{"compound": "amorphous InGaO_x (In/Ga = 1/1)", "system": "Ga atom (bonded to 5 O; 2.72 Å from the defect) at an O vacancy holding two H (charge +2; as one H on metal and a hydroxyl; the missing O was bonded to 2 In and 1 Ga; nearest metals Ga at 1.8 Å, In at 2.3 Å, In at 2.9 Å, In at 3.7 Å and Ga at 3.7 Å)", "method": "LAK on r2SCAN geometries", "remark": "such values missed their lab check; a learned potential made the glass", "quadrupole coupling C_Q of ⁷¹Ga [MHz]": -22.7}
{"compound": "bare C54-TiSi2(001)", "system": "surface Ti atom (bonded to 8 Si, and to F of the adsorbate; level with the adsorbate-free surface's top heavy atom) beside intact adsorbed CH3F, coverage 0.64 per nm²", "method": "r2SCAN+rVV10", "remark": "the thin slab distorts; the surface is metastable, as it has a lower form", "shortest bond length Ti-Si [Å]": 2.56, "longest bond length Ti-Si [Å]": 2.91, "bond length Ti-F (to the adsorbate) [Å]": 2.18}